MgGa2GeN4 (I-42m) / TM / directionally averaged hole effective mass (harmonic mean): 0.500 m0
NaMgAsO4 (I-4) / r²SCAN (remark: doubtful) / directionally averaged hole effective mass (harmonic mean): 5.904 m0
AgHg2LuSe2S2 (Cm) / r²SCAN (remark: doubtful) / directionally averaged hole effective mass (harmonic mean): 0.964 m0
MnHfBr6 (R-3) / HISS (remark: doubtful) / directionally averaged hole effective mass (harmonic mean): 1.055 m0
magnesium orthogermanate (Imma, orthorhombic) / optPBE-vdW (remark: doubtful) / directionally averaged hole effective mass (harmonic mean): 2.466 m0
ZnAlSbTe (R3m, rhombohedral) / GGA-PBEsol / directionally averaged hole effective mass (harmonic mean): 0.185 m0 / G_VRH: 26.44 GPa / VRH Young's modulus: 67.69 GPa / c11: 91.18 GPa / c12: 33.68 GPa
Sr4N2HI (R-3m) / optB88-vdW (remark: doubtful) / directionally averaged hole effective mass (harmonic mean): 3.021 m0
CsB₂NbO₆ (R3̄m, rhombohedral) / N12 (remark: doubtful) / directionally averaged hole effective mass (harmonic mean): 2.035 m0
Ba3ZrSnPbO9 (P3m1) / r2SCAN+rVV10 (remark: doubtful) / directionally averaged hole effective mass (harmonic mean): 1.184 m0
CdLuAsS (R3m) / r²SCAN / directionally averaged hole effective mass (harmonic mean): 1.252 m0
BaSrTa2N2O4 (I4mm) / HLE16 (remark: doubtful) / directionally averaged hole effective mass (harmonic mean): 1.565 m0
Sr₂F₂ClBr (P4mm, tetragonal) / HLE16 (remark: doubtful) / directionally averaged hole effective mass (harmonic mean): 2.980 m0